Crystal & System & Functional & Remark & Result \\
\hline
2×1-reconstructed Ge(001), otherwise H-terminated & reaction H2O(g) → OH* + H* (dissociative adsorption; OH goes to the Sn atom and H to the Ge atom) at the two atoms of one dimer (bare Ge and bare Sn), 2.56 nm² surface cell & transition-state theory on rev-vdW-DF2//r²SCAN+rVV10 & r2SCAN+rVV10 missed its lab check on barriers & log10 of the rate of crossing the barrier in s⁻¹ (from the gas at 1 Torr, per free site, 300 °C) -1.9; log10 of the rate of crossing the barrier in s⁻¹ (from the gas at 1 Torr, per free site, 400 °C) -1.3; log10 of the rate of crossing the barrier in s⁻¹ (from the gas at 1 Torr, per free site, 500 °C) -0.8; log10 of the rate constant of crossing the barrier in s⁻¹ (from the adsorbed state, 300 °C) 4.1; log10 of the rate constant of crossing the barrier in s⁻¹ (from the adsorbed state, 400 °C) 5.3; log10 of the rate constant of crossing the barrier in s⁻¹ (from the adsorbed state, 500 °C) 6.1 \\
a single Ag adatom at a close-packed step of Au(100) & - & transition-state theory on r²SCAN+rVV10 & this method missed its lab check on barriers; the prefactor is assumed, and may be tenfold off & rate per path of descending the step by exchange (25 °C) 850 s⁻¹; rate per path of descending the step by exchange (100 °C) 69000 s⁻¹; rate per path of descending the step by exchange (250 °C) 1e+07 s⁻¹; rate per path of descending the step by exchange (400 °C) 1.7e+08 s⁻¹ \\